Calculated properties

* BaCaFe4O7 (Cc): r2SCAN+U mean Ba Bader volume 24.7 Å3, mean Ca Bader volume 11.9 Å3, mean Fe Bader volume 10.5 Å3, mean O Bader volume 14.8 Å3
* Sc2HfAu3 (No. 65): r2SCAN meta-GGA plasma energy ħω_p 5.11 eV, root-mean-square Fermi velocity 5.02 ×10⁵ m/s, resistivity–mean free path product (ρλ) 9.93 ×10⁻¹⁶ Ω m², ωp,min 4.90 eV, maximum plasma frequency 5.46 eV, ρλ product along the best axis 8.96 ×10⁻¹⁶ Ω m²
* WTeSe (No. 12): r2SCAN+rVV10 reflectance (λ = 450 nm) 37 %, reflectance (λ = 550 nm) 34 %, reflectance (λ = 633 nm) 34 %, reflectance (λ = 650 nm) 34 %
* La3CSb (No. 221): r2SCAN+rVV10 heat of formation -0.72 eV per atom
* GdOsIrSi2 (No. 119): HSE06 hybrid DFT calculated band-gap energy 0.00 eV
* TlAuBr2Cl2 (No. 15): HSE06 hybrid DFT calculated band-gap energy 2.38 eV
* Mg4RhPtSn2 (No. 187): r2SCAN meta-GGA plasma energy ħω_p 4.68 eV, root-mean-square Fermi velocity 9.86 ×10⁵ m/s, resistivity–mean free path product (ρλ) 22.7 ×10⁻¹⁶ Ω m², ωp,min 1.32 eV, maximum plasma frequency 5.66 eV, ρλ product along the best axis 15.7 ×10⁻¹⁶ Ω m²
* CrMnRu4 (No. 38): r2SCAN meta-GGA d ln μ/d ln V of the magnetic moment μ 1.73, bulk modulus under hydrostatic loading 228 GPa
* LaGaF6 (No. 225): HSE06 hybrid DFT calculated direct gap Eg^dir 8.95 eV, calculated E_gap with SO coupling 8.91 eV
* RbNa2Si17 (No. 227): r2SCAN meta-GGA shortest Si–Si bond length 2.36 Å, nearest-neighbour Na–Si distance 3.19 Å, nearest-neighbour Rb–Si distance 3.94 Å
* C8H9CuF8N4Sb (P4/nmm): r2SCAN+rVV10 Vzz(Cu) -13.7 ×10²¹ V/m², η of the EFG at Cu 0.00, modulus of the copper nuclear quadrupole coupling e²Qq/h 72.9 MHz, Cu NQR frequency ν_NQR (highest line) 36.4 MHz, Vzz(Sb) -2.13 ×10²¹ V/m², η of the EFG at Sb 0.00
* MgPd2 (No. 62): r2SCAN meta-GGA mean ε2 over 800–2500 nm (interband only, no Drude term) 36
* CsFeI4 (Ccce): r2SCAN+U+rVV10 Cs 5p orbital occupancy per atom 6.0, centre of gravity of the occupied Cs 5p states with respect to the top of the valence band -7.36 eV, Fe 3d orbital occupancy per atom 6.1, centre of gravity of the occupied Fe 3d states with respect to the top of the valence band -5.44 eV, I 5p orbital occupancy per atom 5.5, centre of gravity of the occupied I 5p states with respect to the top of the valence band -1.34 eV
* RbK2IBr4 (No. 15): r2SCAN+rVV10 mean Rb Bader volume 30.9 Å3, mean K Bader volume 23.0 Å3, mean I Bader volume 46.0 Å3, mean Br Bader volume 46.4 Å3
* BaCe2Se3 (No. 164): r2SCAN+rVV10 plasma energy ħω_p 2.43 eV, root-mean-square Fermi velocity 3.23 ×10⁵ m/s, resistivity–mean free path product (ρλ) 28.9 ×10⁻¹⁶ Ω m², ωp,min 2.27 eV, maximum plasma frequency 2.51 eV, ρλ product along the best axis 26.0 ×10⁻¹⁶ Ω m²
* LaGa2Sn (No. 123): r2SCAN meta-GGA optical absorption per unit volume of a small spherical particle in water between 400 and 700 nm 13 μm²/μm³, optical absorption per unit volume of a small spherical particle in water between 700 and 1350 nm 3.2 μm²/μm³
* ZnScInS4 (No. 74): r2SCAN + SOC valence-band spin splitting Δv 0.00 meV, coefficient α of the SOC-induced valence-band spin splitting 0.00 eV Å, conduction band spin-splitting energy 0.00 meV, spin-splitting parameter α of the conduction band 0.00 eV Å
* CaSc2Ga6 (No. 71): r2SCAN meta-GGA imaginary part of the dielectric constant due to interband transitions at 0.5 eV 9.0, imaginary part of the dielectric constant due to interband transitions at 0.75 eV 13, imaginary part of the dielectric constant due to interband transitions at 1 eV 13, imaginary part of the dielectric constant due to interband transitions at 1.25 eV 22, imaginary part of the dielectric constant due to interband transitions at 1.5 eV 21, imaginary part of the dielectric constant due to interband transitions at 2 eV 29
* C12H8MnN10 (No. 2): r2SCAN+rVV10 shifted to the HSE06 gap n(589 nm) at 35° from c 1.62, 589 nm refractive index along an indicatrix axis inclined at 8° to a 1.72, n(589 nm) at 30° from the b axis 1.98
* Sr3CaO4 (Cmmm): r2SCAN meta-GGA nearest-neighbour Ca–O distance 2.48 Å, nearest-neighbour Sr–O distance 2.54 Å
* Pb4ScSb3O13 (R3m): r2SCAN meta-GGA Sb 5s orbital occupancy per atom 0.7, centre of gravity of the occupied Sb 5s states with respect to the top of the valence band -8.23 eV, Sb 5p orbital occupancy per atom 1.1, centre of gravity of the occupied Sb 5p states with respect to the top of the valence band -4.83 eV, O 2p orbital occupancy per atom 5.0, centre of gravity of the occupied O 2p states with respect to the top of the valence band -2.47 eV
* PdAg6Au5 (No. 71): r2SCAN meta-GGA mean Pd Bader volume 16.6 Å3, mean Ag Bader volume 15.7 Å3, mean Au Bader volume 18.9 Å3
* Ca2Bi10O17 (No. 1): r2SCAN+rVV10 K0 41 GPa
* Tl3CrSe3 (No. 11): r2SCAN+rVV10 separation of the two highest valence bands in the VBM spin channel 0.31 eV